{"compound": "the reaction NiCp(NO)* → Ni(NO)* + (Cp)* on Al-terminated NiAl(100)", "method": "r2SCAN+rVV10//rev-vdW-DF2", "remark": "this method puts whole depositions too far uphill; an adsorbate's ring lies on the surface, and has nearly left its metal", "reaction energy (each species adsorbed separately) [eV]": -0.15}
{"compound": "hydroxylated α-Al2O3(0001), with 15.3 bridging OH per nm²", "system": "reaction O-AlEt2* + OH → O-AlEt(OH)* + Et (ligand's substitution by a radical; following O-H* + AlEt3 → O-AlEt2* + C2H6; the grafted Al is bonded to one O and one OH of the surface), 1.37 nm² cell", "method": "RPBE//r2SCAN+rVV10", "remark": "not checked against measurements", "reaction energy (from the separated reactants to the separated products) [eV]": -2.66}
{"compound": "the reaction SiHF2* → SiF2* + H* on Rh(100)", "method": "r2SCAN+rVV10//rev-vdW-DF2", "remark": "not checked against measurements", "reaction energy (each species adsorbed separately) [eV]": -1.17}
{"compound": "SiI2CH3* → SiICH3* + I* on Si-terminated HfSi(210) (b < c < a)", "method": "optB88-vdW//rev-vdW-DF2", "remark": "not checked against measurements", "reaction energy (each species adsorbed separately) [eV]": -0.13}
{"compound": "CH3CHCH2* dissociating to CH3CHCH* + H* on Al/Cu-terminated η2-CuAl(001) (b < c < a)", "method": "optB88-vdW//rev-vdW-DF2", "remark": "not checked against measurements", "reaction energy (each species adsorbed separately) [eV]": 0.69}
{"compound": "otherwise clean GaAs(110), strained by −3.0% in its plane", "system": "reaction H* + H* → H2(g) (recombinative desorption) at two bonded surface atoms (Ga-H and As-H), 1.27 nm² cell", "method": "r2SCAN+rVV10", "remark": "not checked against measurements", "reaction energy (to the separated products) [eV]": 0.12, "reaction energy (to the adsorbed products, before desorption) [eV]": 0.05, "desorption energy of the gaseous product [eV]": 0.07}
{"compound": "the reaction Zr(CH3)2(Cp)* → Zr(CH3)(Cp)* + CH3* on Al-terminated D023-ZrAl3(110)", "method": "RPBE//rev-vdW-DF2", "remark": "this method puts whole depositions too far uphill", "reaction energy (each species adsorbed separately) [eV]": -0.57}
{"compound": "reaction Hf(N(CH3)2)2Cp(NH)* → Hf(N(CH3)2)Cp(NH)* + N(CH3)2* on Hf/N-terminated HfN(100)", "method": "optB88-vdW//rev-vdW-DF2", "remark": "this method puts whole depositions too far uphill", "reaction energy (each species adsorbed separately) [eV]": -0.15}
{"compound": "elementary step CH3CH2I* → CH3CHI* + H* on F-covered Ru(0001) with 11.8 preadsorbed F atoms per nm²", "system": "1.02 nm² cell", "method": "rev-vdW-DF2", "remark": "not checked against measurements", "reaction energy (each species adsorbed separately) [eV]": 1.47}
{"compound": "elementary step CH3CH2I* → C2H5* + I* on Cl-covered Ir(111) with 7.8 preadsorbed Cl atoms per nm²", "system": "1.03 nm² cell", "method": "rev-vdW-DF2", "remark": "not checked against measurements; the layer rearranges into a higher form than its reference, and a lower one may exist; the search may have missed a lower arrangement of the layer", "reaction energy (each species adsorbed separately) [eV]": -0.18}
{"compound": "β-Si3N4(0001) (NH2: 6.0 nm⁻², NH: 6.0 nm⁻²)", "system": "etch step (*N)SiF3 + H2S(g) → *NH + SiF3(SH)(g) (H2S breaking the last Si-N back bond; once the site has reacted with 2 HF; the site also has a dative bond), 1.50 nm² cell", "method": "HSE06-D3(BJ)//r2SCAN+rVV10 with a ωB97M-V cluster correction", "remark": "not checked against measurements; other bonds change too; the reference surface relaxed to a lower form", "reaction energy (from the separated reactants to the separated products) [eV]": 0.43, "reaction energy (from the separated reactants to the adsorbed products, before desorption) [eV]": -0.41, "desorption energy of the gaseous product [eV]": 0.85}
{"compound": "a-SiOₓ (x = 1.75, Si40O70 model)", "system": "reaction Si-O + HBr → Si-Br + H-O of one molecule with one Si-O bond, mean over 3 typical bonds", "method": "PBE0-D3(BJ) on r2SCAN+rVV10 geometries", "remark": "the same calculation in r2SCAN+rVV10 missed its lab check on reaction energies; the glass is a bond-switching model; at some sites the attacked bond doesn't fully break", "reaction energy (from the free gas and the empty glass, negative if favourable) [eV]": 1.31}